Relaxed structures from a DFT study of a free-standing 1.88 nm thick (101) film of Al3Hf (I4/mmm); D022 structure, 21 atomic layers, both faces Al-terminated and cut 0.90 Å above the next Al layer

They can include metastable forms, forms that only their symmetry keeps from distorting, and reference structures, such as a clean host or a free molecule. Many lattices were held, and may come from another functional.

A film (16 Al and 5 Hf atoms), relaxed in PBEsol:
21
Lattice="3.919 0 0 1.9595 4.839 0 0 0 32.9" pbc="T T F"
Al 3.919 2.898 7.694
Al 1.959 4.416 8.474
Hf 1.959 1.512 9.237
Al 3.919 3.527 10.279
Al 3.919 0.76 11.092
Al 1.959 2.719 11.993
Hf 3.919 4.756 12.879
Al 3.919 1.93 13.786
Al 1.959 3.962 14.667
Al 1.959 1.145 15.558
Hf 3.919 3.174 16.45
Al 3.919 0.364 17.342
Al 1.959 2.385 18.233
Al 3.919 4.418 19.114
Hf 3.919 1.592 20.021
Al 1.959 3.629 20.907
Al 1.959 0.749 21.808
Al 3.919 2.821 22.621
Hf 1.959 4.836 23.663
Al 1.959 1.931 24.426
Al 3.919 3.45 25.206

A film (16 Al and 5 Hf atoms), relaxed in r2SCAN:
21
Lattice="3.919 0 0 1.9595 4.839 0 0 0 32.9" pbc="T T F"
Al 3.919 2.955 7.674
Al 1.959 4.41 8.484
Hf 1.959 1.515 9.208
Al 3.919 3.526 10.265
Al 3.919 0.769 11.081
Al 1.959 2.723 11.984
Hf 3.919 4.758 12.87
Al 3.919 1.94 13.777
Al 1.959 3.983 14.668
Al 1.959 1.15 15.555
Hf 3.919 3.174 16.45
Al 3.919 0.358 17.345
Al 1.959 2.365 18.232
Al 3.919 4.408 19.123
Hf 3.919 1.589 20.03
Al 1.959 3.625 20.916
Al 1.959 0.74 21.819
Al 3.919 2.822 22.635
Hf 1.959 4.833 23.692
Al 1.959 1.938 24.416
Al 3.919 3.393 25.226
